Calculated properties

Calculations on La4Se3 [R-3m, no. 166] with r2SCAN+rVV10 yield an electronic density of states near the Fermi level (within about 0.2 eV) of 0.879 states/eV per atom.

With CAM-B3LYP, we obtain for 2H-ScCuO2 [P63/mmc, no. 194] (applied [11-20]–[1-100] shear of +1.5%) a calculated bandgap energy of 6.88 eV. Measurements on unstrained ScCuO2 (phase not stated) find an optical gap of 3.3 eV.

Calculations on Ir2Ta [Pnma, no. 62] with SevenNet-0 (machine-learned potential) yield a ΔH_f of -0.68 eV/atom.

With DFT-r2SCAN, we obtain for Hf3B2N [P-3m1] (-2.4% uniaxial strain along [0001]) an a-axis lattice constant of 3.333 angstrom, a cell parameter along the c axis of 8.078 angstrom, a volumetric mass density of 12.20 g/cm³, a mean nearest-neighbour (NN) spacing of 2.337 angstrom, a shortest B–neighbor distance in the first coordination shell of 2.362 angstrom and a distance from boron to the furthest atom in its first coordination sphere of 2.372 angstrom.

Calculations on CuAlSnSe4 [Imma, no. 74] with DFT-HSE06 yield an optical absorption threshold at 10 per micron of 1.791 eV, a 589 nm reflectivity of 27.63 %, a n at 589 nm of 3.089, a k at 589 nm of 0.596, a n at 193 nm of 2.432 and a k at 193 nm of 2.420.

With PBEsol+DMFT, we obtain for AgCo5Al6 [Cmmm] a largest paramagnetic-state d-shell local moment at long times of 0.325 Bohr magnetons, a maximum equal-time d-shell moment of 1.352 Bohr magnetons and a QP mass enhancement of 1.605.

With DFT-PBEsol, we obtain for Co2Cu2Al3 [I4mm, no. 107] a magnetization M of 0.03 μB per atom.

Calculations on C16H12N2O8PtS4 [P-1, no. 2] (P = 2 GPa) with r2SCAN+rVV10 yield an electron effective mass of 1.12 mₑ.

With DFT-r2SCAN, we obtain for Ga3AlTeSe3 [P3m1] a calculated minimum direct energy gap of 1.004 eV.

With GW (G0W0 from HSE06), we obtain for TiSiO4 [Cmmm, no. 65] a calculated minimum direct energy gap of 3.299 eV.

Calculations on Pd4Ni [R-3m, no. 166] (spin polarisation off) with DFT-r2SCAN yield an atomic volume of 14.2 Å^3/atom.

With SOGGA11, we obtain for Zr3TiC2In2 [P3m1, no. 156] an atomic volume of 18.1 Å^3/atom.

Calculations on TiWAl6 [C2/m, no. 12] with MACE-MPA-0 (machine-learned potential) yield a ΔH_f of -0.30 eV/atom.

Calculations on CoNi3Fe2 [P3m1] with N12 yield an electronic density of states near the Fermi level (within about 0.2 eV) of 1.177 states/eV per atom, a spin polarization near the Fermi level of -53.61 % and a largest atomic spin magnetic moment of 2.360 Bohr magnetons.

Calculations on V3PdCu [I4mm, no. 107] (+1.5% (001) biaxial strain) with DFT-r2SCAN yield an electronic density of states near the Fermi level (within about 0.2 eV) of 0.799 states/eV per atom, a ΔE vs. the undeformed cell of 4.231 meV per atom and a mean in-plane stress σ_∥ (positive = tensile) of 3.523 GPa.

Calculations on orthorhombic CsPbBr3 with DFT-PBEsol yield a median energy of optical excitations of 5.715 eV.